Calculations on the neutral point defect Caᵢ in Ca₃La₂ (R3̄m) (35-atom cell) with GGA-PBEsol yield a density of electronic states g(E) within roughly 0.4 eV on either side of the Fermi level of 1.377 states/eV per atom. Calculations on ZrMo₂ReS₈ (Pmm2) with HISS yield a density of electronic states g(E) within roughly 0.4 eV on either side of the Fermi level of 0.185 states/eV per atom. With r²SCAN+SOC, we obtain for Hf6CN2 (P-31m) a density of electronic states g(E) within roughly 0.4 eV on either side of the Fermi level of 0.643 states/eV per atom. Calculations on TiAl₅ (C2/m) with HSE06 yield a density of electronic states g(E) within roughly 0.4 eV on either side of the Fermi level of 0.472 states/eV per atom. Calculations on Zr6NbAu (C2/m) with r²SCAN yield a density of electronic states g(E) within roughly 0.4 eV on either side of the Fermi level of 1.266 states/eV per atom. With LDA, we obtain for the point defect Mn_Cu in CoCuSn₄ (P4/mmm) (1 in 4) a density of electronic states g(E) within roughly 0.4 eV on either side of the Fermi level of 0.549 states/eV per atom, a spin polarization near the Fermi level of -9.36 % and a maximum local spin moment of 2.511 Bohr magnetons. Calculations on Au substituting for Pt in PtZn7 (Fm-3m) (1 in 4) with r²SCAN yield a density of electronic states g(E) within roughly 0.4 eV on either side of the Fermi level of 0.257 states/eV per atom. With r²SCAN+D3(BJ), we obtain for the neutral point defect V_Zr (site 2 of 3) in Zr₃S₄Te₂ (P3m1) (36-atom cell) (remark: doubtful: the cell, or its vacuum, may be too small for this result) a density of electronic states g(E) within roughly 0.4 eV on either side of the Fermi level of 0.197 states/eV per atom.